crystal; space group; case; method; remark; result
single adatom of Ag at a step of type A (square microfacet) on Au(111); -; -; transition-state theory on PBEsol with r2SCAN+rVV10's prefactor; "the same calculation in r2SCAN+rVV10 missed its lab check on barriers; the prefactor is assumed, and may be tenfold off"; "exchange-mediated step-descent rate per path, 25 °C 1.3e+06 s⁻¹; exchange-mediated step-descent rate per path, 100 °C 2.1e+07 s⁻¹; exchange-mediated step-descent rate per path, 250 °C 4.8e+08 s⁻¹; exchange-mediated step-descent rate per path, 400 °C 2.8e+09 s⁻¹"
a shorted capacitor of polar (Pca21) Hf0.5Zr0.5O2 (001) between RuAl(110) electrodes; -; 8 cation planes thick, ordered alloy, CsCl-type RuAl strained to fit the film, abrupt single-domain model, polarization counted from cubic fluorite, with 1/2 O removed and 1/2 F added for each outermost cation at its top interface; LDA on r2SCAN+rVV10 geometries; not checked against measurements; "change in mean electron barrier of both interfaces on polarization reversal (Pup − P_down) 0.33 eV; [E(P↑) − E(P↓)]/A -0.22 J/m^2"
α-alumina; -; V_Al–Ge_Al pair, lowest-energy configuration for each charge state; DD-r2SCAN; "the spin is unsure; not checked against measurements"; "E(1−/0) - E_VBM 2.44 eV; pressure coefficient of the energy separation from the VBM up to the (0/-1) level 0 meV/GPa; pressure coefficient of EC − ε(0/-1) 50 meV/GPa"
wurtzite AlN; P63mc; C on N's site next to O on N's site, charge 0, Cs symmetry; r²SCAN; -; "interatomic distance d_C–Al from the defect C, averaged over 4 adjacent Al atoms 1.892 Å; interatomic distance d_O–Al from the defect O, averaged over 3 adjacent Al atoms 1.940 Å; total spin moment m_spin 0 Bohr magnetons"
clean GaAs(110) surface after uptake of 3.0 Cl atoms/nm²; -; removal of one surface atom as AsCl3(g), 1.35 nm^2 surface supercell; RPBE//r2SCAN+rVV10; "not checked against measurements; a rebuilt layer, which a real surface needn't reach; an upper bound"; removal energy of the most easily removed site found, with surface species providing any ligands 3.06 eV
defect complex of an oxygen vacancy and an added chlorine atom near the a-La2O3/a-SiO2 heterointerface; -; a-La2O3 side of interface 1, d = 0.5 Å; HSE; "one site in one model; its depth differs with its charge"; "integrated spin density in charge state 0 1 Bohr magnetons; Cl–La bond length, the shortest bond of the Cl atom, in charge state 0 2.878 Å; q_IAO(Cl), charge state 0 -0.36 e; largest Hirshfeld-projected spin on any one atom, an Si atom, charge state 0 0.67 Bohr magnetons"
2H-molybdenum ditelluride; P63/mmc; Cr_Mo; r2SCAN+rVV10; this charge state isn't settled; "shortest Cr–Te bond length, q = 0 2.65 Å; off-center displacement of Cr (charge state 0) 0.12 Å; shortest Cr–Te bond length, q = -1 2.66 Å; off-center displacement of Cr (charge state -1) 0.02 Å"
bare Ti(0001) surface; -; reaction H2O → OH* + H* (dissociative adsorption), periodic surface cell, 1.19 nm²; rev-vdW-DF2//r2SCAN+rVV10; "not checked against measurements; its electronic state is in doubt; r2SCAN+rVV10's magnetism here may be an artefact"; "E_ads of the unreacted molecule (negative = bound) -0.83 eV; overall reaction energy, from the separated reactants to the product -3.44 eV; reaction energy ΔE, separated reactants → product, at the most favorable site found -3.85 eV"
AlAs; F-43m; recoiling Al atom, bonded to 4 As, 144-atom cell at 0 K, kicked along [-1 1 0.2], 43° from pointing at a bonded neighbour, on a line that passes 0.6 Å from the Al atom 4.0 Å ahead, one trajectory after a recoil of 10.9 eV; r2SCAN molecular dynamics; -; PKA displacement at t = 407.23 fs 4.64 Å
Pbcn-phase HfO2 with Ca and Nb substituting 3.12% and 6.25% of the cations, respectively; -; no applied stress, one SQS realization with cell contents Hf29Nb2CaO64; r2SCAN+rVV10; -; crystal volume per cation-sublattice site 36.48 Å3
amorphous Ga-Zn oxide (Ga:Zn = 1:5); -; "Zn atom (bonded to 4 O; 3.85 Å from the defect) at interstitial H (charge +1; as a hydroxyl; nearest metals Zn at 2.4 Å, Zn at 2.4 Å, Zn at 2.5 Å, Zn at 2.5 Å and Zn at 2.7 Å)"; r²SCAN; "such values missed their lab check; a learned potential made the glass"; "zinc-67 quadrupolar coupling C_Q -6.7 MHz; quadrupole asymmetry parameter η 0.81"
polar tetragonal (P4mm) PbTiO3(001) slab between the (001) faces of two short-circuited platinum electrodes; -; N = 17 cation planes, PbO terminating layer, fcc Pt strained to fit the film, abrupt monodomain model, 100% Ba on the outermost cation sites of the top interface, P pointing away from the top interface, layer index starting at the interface P points away from; r2SCAN+rVV10; not checked against measurements; "g(EF) for cation layer 13 6.8e-05 per eV per cation; g(EF) for cation layer 14 0.00056 per eV per cation; g(EF) for cation layer 15 0.0024 per eV per cation; g(EF) for cation layer 16 0.0094 per eV per cation; g(EF) for cation layer 17 0.10 per eV per cation"
polar orthorhombic (Pca21) HfO2 with La on 6.25% of the cation sites and compensating vacancies on 1.56% of the O sites; -; clamped to the polar phase's (111) plane at +1% biaxial strain, in its own lowest orientation, one quasi-random Hf30La2O63 cell; r2SCAN+rVV10; -; "effective coordination of La atoms 6.5; mean bond length around La 2.397 Å; effective coordination of Hf atoms 6.6; mean bond length around Hf 2.135 Å; effective coordination of O atoms 3.3; mean bond length around O 2.140 Å"
amorphous ternary oxide containing indium and gallium in a mole ratio of 1 to 1; -; "O atom (bonded to 3 In; 3.14 Å from the defect) at an O vacancy (charge +2; the missing O was bonded to 3 In and 1 Ga; nearest metals In at 2.4 Å, In at 2.5 Å, Ga at 2.7 Å, In at 2.7 Å and Ga at 3.2 Å)"; LAK on r2SCAN geometries; "such values missed their lab check; a learned potential made the glass; the structure isn't a minimum in HSE06"; oxygen-17 quadrupolar coupling C_Q 4.70 MHz
Ti(NMe2)4 adsorbed on bare Cu2O(111); -; molecular adsorption, coverage 0.81 nm⁻²; r2SCAN+rVV10; "not checked against measurements; partly dissociated, with a bond stretched by over 18%"; binding energy to the surface (negative if bound) -3.41 eV
zinc-blende boron nitride; -; H_i–C_B pair, charge -1, spin 1/2, about Cs symmetry, nucleus: B with 4 N at 1.49 to 1.59 Å, 2.38 Å from the atom with the most spin; HSE; this charge is never the stable one; "e²qQ/h for ¹¹B -0.95 MHz; η 0.17; Voronoi spin population of the atom 0.004 electrons; PAW-sphere s spin population of the atom 0.001 electrons; p contribution to the site's PAW-sphere spin magnetisation -0.005 electrons"